Calculated properties

harmonic transition-state theory on optB88-vdW//rev-vdW-DF2 gives Zr(C<sub>2</sub>H<sub>5</sub>)Cl<sub>3</sub>* dissociation to Zr(C<sub>2</sub>H<sub>4</sub>)Cl<sub>3</sub>* + H* on the (110) face of Al-terminated D0₂₃ (ZrAl3-type) ZrAl<sub>3</sub> (remark: the same calculation in rev-vdW-DF2 missed its lab check on barriers; the barrier may be too low, as DFT didn't follow the whole path) a log10 of the forward rate constant in s⁻¹ (200 °C) of 6.9, a log10 of the forward rate constant in s⁻¹ (300 °C) of 8.0, a log10 of the forward rate constant in s⁻¹ (400 °C) of 8.8 and a log10 of the backward rate constant in s⁻¹ (300 °C, per site at unit coverages) of 6.9.

r2SCAN meta-GGA predicts that the polar Pca2₁ phase of Hf<sub>0.5</sub>Zr<sub>0.5</sub>O<sub>2</sub> with 3.12 cat.% Zn and 3.12 cat.% W (no applied stress, one quasirandom Hf<sub>15</sub>Zr<sub>15</sub>ZnWO<sub>64</sub> supercell, single-domain homogeneous reversal, Pbcm-mediated, O crossing from one side of the cation planes to the other) (remark: the same calculation in r2SCAN+rVV10 missed its lab check; real films switch at far lower fields) has an intrinsic coercive field from the path's steepest slope (forward) of 16.5 MV/cm and an intrinsic coercive field from the path's steepest slope (backward) of 16.4 MV/cm.

RPBE on r2SCAN geometries gives Cr diffusion via vacancies in NbN (space group P-6m2, #187) (occupying the Nb lattice site, associated with a missing Nb atom) (remark: not checked against measurements; activation energies built on it missed their lab check) a migration barrier (within the (001) plane) of 2.48 eV, a upper bound on the migration barrier (in all three dimensions) of 3.15 eV and a top of the highest hop in which the guest moves (above the lowest guest-vacancy pair) of 1.77 eV.

r2SCAN on HSE06 geometries gives a complex of Li at an interstitial site and a substitutional Au impurity in Si-I (charge +1, spin 3/2, about C3v symmetry, nucleus: Si with 4 Si at 2.34 to 2.35 Å, 6.08 Å from the atom with the most spin, mean of 3 alike) (remark: the ground state is unsure) a net spin on the atom (in its Voronoi cell) of 0.032 electrons.

harmonic transition-state theory on rev-vdW-DF2 gives the reaction Al(CH3)3* → Al(CH3)2* + CH3* on Al-terminated Al3Ta(110) precovered with 5.7 I per nm² (1.4 nm² cell) (remark: this method missed its lab check on clean surfaces' barriers; any barrier to entering the layer is left out; only an estimate, as no saddle converged) a log10 of the reaction probability per collision from the gas (300 °C, if the layer doesn't block it) of -3.7.

HSE06//r2SCAN+rVV10 predicts that the reaction H(g) → H(surface) on rutile SnO<sub>2</sub>(110), initially clean, with 6.2 adsorbed H per nm² (cell area 1.29 nm²) (remark: not checked against measurements; a rebuilt layer, which a real surface needn't reach; electrons probably enter the slab's conduction band, so it's sensitive to the cell and method; sensitive to the slab's thickness) has a mean reaction energy (from zero up to this coverage) of -2.97 eV.

HSE06 on r2SCAN geometries gives a Zn atom (bonded to 5 O at 1.93 to 2.14 Å) in Ga-Zn-O in the amorphous phase (Ga:Zn at. ratio 1:5) (non-defective cell, melt-quench realization 3) (remark: such values missed their lab check; a learned potential made the glass) a quadrupole coupling C_Q of ⁶⁷Zn of 6.8 MHz.

r2SCAN meta-GGA predicts that N at a vacancy trap on the C sublattice of Ta<sub>2</sub>AlC (space group P6<sub>3</sub>/mmc, #194) (vacancy creation plus N insertion beside 6 Ta, NH<sub>3</sub> dissociating to supply N and give off H<sub>2</sub>, removed C at the pure element's chemical potential) (remark: not checked against measurements) has a solution energy (without zero-point energy) of 0.61 eV and a solution energy (with zero-point energy) of 0.19 eV.

harmonic transition-state theory on rev-vdW-DF2 predicts that the reaction N2H4* + Cl* → NH2NH* + HCl* on Mo(110) precovered with 5.3 Cl per nm² (1.12 nm² cell) (remark: this method missed its lab check on clean surfaces' barriers; the layer rearranges into a higher form than its reference, and a lower one may exist) has a log10 of the forward rate constant in s⁻¹ (200 °C, per site at unit coverages) of 0.0, a log10 of the forward rate constant in s⁻¹ (300 °C, per site at unit coverages) of 2.5 and a log10 of the forward rate constant in s⁻¹ (400 °C, per site at unit coverages) of 4.2.

binary-encounter-Bethe (BEB) theory on Hartree-Fock orbitals with an ωB97M-V threshold gives gaseous SnBrI2 (name: bromodiiodotin) (remark: this method missed its lab check) a peak total electron-impact ionization cross section of 17.9 Å².

LAK on r2SCAN geometries gives an O atom (bonded to 1 In and 2 Ga; 3.97 Å from the defect) at interstitial H (charge -1; as a hydroxyl; nearest metals Ga at 2.6 Å, Ga at 2.7 Å, Ga at 2.8 Å, Ga at 2.9 Å and Ga at 3.0 Å) in amorphous In-Ga oxide (In:Ga = 1:5) (remark: such values missed their lab check; a learned potential made the glass; metals trap two of the electrons, and in HSE06 such forms are almost never as stable as charge +1; includes a lasting rearrangement of the glass) a quadrupole coupling C_Q of ¹⁷O of 6.07 MHz.

DD-RSH-CAM gives Cl at an interstitial site in Mg<sub>3</sub>CdTe<sub>4</sub> (space group P-43m, #215) (alloy with ordered site occupancies) (remark: the guest may have taken a host atom's site) a distance from the Cl atom to its nearest neighbour, Mg (charge +2) of 2.54 Å and a distance from the Cl atom to its nearest neighbour, Mg (charge +1) of 2.47 Å.